Simulation summary

At the PET-MAD-S 1.6+D3(BJ) (machine-learned potential) level, neutral antisite tellurium on the scandium sublattice (site 2 of 2) in Sc₂Bi₃SbTe₉ [P1] (30-atom supercell, elemental reference states) shows an energy of formation of 4.14 eV.
According to r2SCAN+rVV10, a neutral sulfur vacancy defect in barium hafnium sulfide [R3̄c] (30-atom supercell, elemental reference states) has an energy of formation of 4.04 eV.
At the rMS-RPBEl level, a neutral lithium vacancy defect (site 1 of 2) in Li₂MgZnN₂ [R3m] (24-atom supercell, elemental reference states) shows an energy of formation of 1.84 eV.
At the SCAN+rVV10 level, neutral interstitial barium in Ba₂SrCa [P4mm] (32-atom supercell, elemental reference states) (remark: doubtful: it includes the strain energy of another functional's geometry) shows an energy of formation of 1.42 eV.
At the LAK level, a neutral rhodium vacancy defect (5-fold site) in CaRh₂Ge₂ [P4/nmm] (30-atom supercell, elemental reference states) (remark: doubtful: it includes the strain energy of another functional's geometry) shows an energy of formation of 1.14 eV.
At the rev-vdW-DF2 level, a neutral nitrogen vacancy defect in Hf₂AlN MAX phase [P6₃/mmc] (32-atom supercell, elemental reference states) (remark: doubtful: it includes the strain energy of another functional's geometry) shows an energy of formation of 5.00 eV.
According to SevenNet-0 (machine-learned potential), a neutral magnesium vacancy defect in Mg₂La₃In₄ [C2/m] (36-atom supercell, elemental reference states) has an energy of formation of 0.69 eV.
According to DFT (LDA), a neutral S vacancy in Cu2HgSiS2Se2 [C2] (32-atom cell, from the pure elements) (remark: doubtful: it includes the strain energy of another functional's geometry) has an energy of formation of 2.43 eV.
According to DFT-PBEsol, a neutral H interstitial in Y5S6 [C2/m] (33-atom cell, S-rich) has an energy of formation of 0.26 eV.
At the SevenNet-l3i5 (machine-learned potential) level, a neutral O interstitial in zinc-blende AlAs [F-43m] (32-atom cell, Al-rich) (remark: doubtful) shows an energy of formation of -1.42 eV.
At the DFT-PBEsol level, a neutral Ag-on-Al antisite (site 3 of 4) in AgAl7 [P4/mmm] (32-atom cell, Al-rich) (remark: doubtful) shows an energy of formation of 0.12 eV.
At the DFT-HSE06 level, a neutral scandium vacancy defect in ScTiIr [P31m] (27-atom supercell, elemental reference states) (remark: doubtful: it includes the strain energy of another functional's geometry) shows an energy of formation of 3.86 eV.